Simulation summary

Calculations on Zn substituting for In in MgPt2In [P4/mmm] (1 in 8) with r²SCAN yield a DOS within ~0.4 eV of E_F of 0.254 states/eV per atom. Calculations on Zr substituting for Ti (site 2 of 3) in HfTi6SiC4 [P-6m2] (1 in 24) with r²SCAN+SOC yield a DOS within ~0.4 eV of E_F of 0.430 states/eV per atom. Calculations on Br(Te) (site 1 of 2) in AsSc4Te3 [I4/mmm, tetragonal] (1 in 12) with GGA-PBEsol yield a DOS within ~0.4 eV of E_F of 0.619 states/eV per atom. With GGA-PBEsol, we obtain for a neutral Pd vacancy in MgRhPdGa [F-43m] (32-atom cell) a DOS within ~0.4 eV of E_F of 0.363 states/eV per atom. Calculations on CrIrTi2 [P4/mmm, tetragonal] with GGA-PBEsol yield a DOS within ~0.4 eV of E_F of 0.739 states/eV per atom, an arithmetic mean of the Voigt and Reuss shear moduli of 97.24 GPa, a polycrystalline Young's modulus (Hill) of 253.9 GPa, an elastic stiffness c11 of 347.5 GPa, an elastic stiffness c12 of 156.3 GPa and an elastic stiffness c13 of 144.5 GPa. Calculations on Sr(Ba) in Ag2BaSb2 [Cmme, orthorhombic] (1 in 6) with HSE yield a DOS within ~0.4 eV of E_F of 0.240 states/eV per atom. With GGA-PBEsol, we obtain for Na(Cr) in Cr3Si [Pm-3n, cubic] (1 in 24) a DOS within ~0.4 eV of E_F of 0.704 states/eV per atom, a degree of spin polarisation around E_F of 0.12 % and a largest atomic spin magnetic moment of 0.287 μB. Calculations on CuO4RhZn [Imma, orthorhombic] with LAK yield a DOS within ~0.4 eV of E_F of 0.583 states/eV per atom. With r²SCAN+SOC, we obtain for a neutral N vacancy (site 2 of 4) in NbW2AlN4 [Pm] (32-atom cell) a DOS within ~0.4 eV of E_F of 0.316 states/eV per atom. Calculations on Pd(Pt)^{0} (4-fold site) in Ca2Ge4PdPt3 [P-4m2, tetragonal] (30-atom cell) with GGA-PBEsol (remark: doubtful: it relaxed to a cell whose proportions differ from the given one's by over 8%) yield a DOS within ~0.4 eV of E_F of 0.455 states/eV per atom. Calculations on Cu(Mg) (next to 9 In and 3 Mg) in In3Mg4 [P63/m, hexagonal] (1 in 16) with rev-vdW-DF2 yield a DOS within ~0.4 eV of E_F of 0.384 states/eV per atom. With LDA, we obtain for As(Si) in AgPt5Si [P4/mmm, tetragonal] (1 in 4) a DOS within ~0.4 eV of E_F of 0.732 states/eV per atom. With GGA-PBEsol, we obtain for Sn(Ge) in GePtZr [P63mc, hexagonal] (1 in 12) a DOS within ~0.4 eV of E_F of 0.261 states/eV per atom. Calculations on B(Te) in NiAs-type ScTe (25% B) with HISS yield a DOS within ~0.4 eV of E_F of 0.590 states/eV per atom. With rVV10, we obtain for Rh substituting for Te in hexagonal GaTe [P63/mmc] (1 in 16) a DOS within ~0.4 eV of E_F of 0.154 states/eV per atom. With HSE, we obtain for Br(O) in NiO4Rh2 [I41/amd, tetragonal] (1 in 16) a DOS within ~0.4 eV of E_F of 0.000 states/eV per atom, a total magnetic moment per cell of 7 μB and a largest atomic spin magnetic moment of 1.715 μB. Calculations on Br2Cl4Cs2Nb [I4/mmm, tetragonal] with r²SCAN yield a DOS within ~0.4 eV of E_F of 0.838 states/eV per atom, an arithmetic mean of the Voigt and Reuss shear moduli of 6.53 GPa, a polycrystalline Young's modulus (Hill) of 16.68 GPa, an elastic stiffness c11 of 23.53 GPa, an elastic stiffness c12 of 6.10 GPa and an elastic stiffness c13 of 8.98 GPa. Calculations on V(Pd)^{0} in HfPdRhSn [F-43m, cubic] (32-atom cell) with r²SCAN+rVV10+SOC yield a DOS within ~0.4 eV of E_F of 0.565 states/eV per atom. With HSE, we obtain for Zr(Sc) in GaPtSc [Pnma, orthorhombic] (1 in 8) a DOS within ~0.4 eV of E_F of 0.347 states/eV per atom. With r²SCAN-L, we obtain for Cu substituting for Ir in W3Mo3RuIr [R3] (1 in 4) a DOS within ~0.4 eV of E_F of 0.979 states/eV per atom. With r²SCAN+SOC, we obtain for V(Be)^{0} (12-fold site) in Be17Hf2 [R-3m, rhombohedral] (38-atom cell) a DOS within ~0.4 eV of E_F of 0.176 states/eV per atom. Calculations on Nb4InGaB2 [P-6m2] with r²SCAN+SOC yield a DOS within ~0.4 eV of E_F of 0.310 states/eV per atom. Calculations on V(Cu)^{0} in AlCu2Ti [P63/mmc, hexagonal] (32-atom cell) with HSE yield a DOS within ~0.4 eV of E_F of 0.355 states/eV per atom. Calculations on Au(Ni) in Co2NiPt3 [P4/mmm, tetragonal] (25% Au) with r²SCAN yield a DOS within ~0.4 eV of E_F of 0.876 states/eV per atom, a degree of spin polarisation around E_F of -59.55 %, a total magnetic moment per cell of 23 μB and a largest atomic spin magnetic moment of 2.149 μB.